[Sb(C4H3O6)(OH)]- (solvent: water), distorted trigonal pyramidal, singlet, ligand bound by 1 alcohol O and 1 carboxyl O, protonated at alcohol O; ligand, in any protonation state: L-tartrate by ωB97M-V/SMD//B3LYP-D4 with no outer waters -> IAO net charge q(Sb) 1.69 e, intrinsic atomic orbital charge on the L-tartrate ligand -2.13 e, hydroxo ligand charge q(OH) from IAO population analysis -0.55 e, most positive IAO partial charge among the hydrogen atoms 0.393 e
[Sb(C2O4)(OH)2]- (solvent: water), seesaw, singlet, ligand bound by 2 carboxyl O; ligand, in any protonation state: oxalate by ωB97M-V/SMD//B3LYP-D4 with no outer waters -> IAO net charge q(Sb) 1.63 e, intrinsic atomic orbital charge on the oxalate ligand -1.51 e, ⟨q_IAO⟩ of the OH ligands -0.56 e, most positive IAO partial charge among the hydrogen atoms 0.393 e